First-principles data

| Compound | Space group | System | Method | Remark | Substitutional energy [eV] |
|---|---|---|---|---|---|
| Ca₂Ni₃ZnSi₄ | #21 | Pt at the Ni position (4-fold site), 1/9 substitution | LDA | doubtful: it includes the strain energy of another functional's geometry | -0.94 |
| Ni₆In₂SnSb | #187 | Co at the Ni position (next to 2 In, 6 Ni and 3 Sb), 1/24 substitution | mBEEF | doubtful: it includes the strain energy of another functional's geometry | 0.50 |
| Hf₃Zr₂TiN₆ | #164 | B at the N position (site 3 of 3), 1/24 substitution | MACE-MPA-0 (machine-learned potential) | - | 1.94 |
| Zr5NiSb3 | P63/mcm | Sc substituting for Zr (8-fold site), 1 in 20 | r²SCAN | - | -0.06 |
| Pb₄Sn₃S₅Se₂ | #8 | Sb at the Sn position (site 1 of 3), 1/9 substitution | LDA | - | 0.95 |
| Ru₃Ir | #194 | Cu at the Ru position, 1/18 substitution | GAM | doubtful: it includes the strain energy of another functional's geometry | 1.03 |
| Ag2Cu | P4/nmm | Pb substituting for Ag (13-fold site), 1 in 16 | SCAN+rVV10 | doubtful: it includes the strain energy of another functional's geometry | 0.51 |
| CaFeSbO₅ | #15 | Mn at the Fe position, 1/4 substitution | HSE06 | - | 0.39 |